crystal & symmetry & system & theory & result \\
\hline
NaAgF2 & P21/m & - & DFT-r2SCAN & shortest Ag–X distance (X in the first shell) 2.343 angstrom; maximum distance from Ag to its first-shell neighbors 2.881 angstrom \\
SrZrN$_{2}$ & R-3m & - & HSE03 & computed band gap E$_{g}$ 1.0 eV \\
Mg$_{3}$Ir$_{2}$RhSi$_{3}$ & P-62m & - & DFT-r2SCAN & mean atomic volume 15 Å3/atom \\
Sn3GeSe4 & Cm & at 0.5 GPa & DFT-HSE06 & computed band gap E$_{g}$ 1.0 eV \\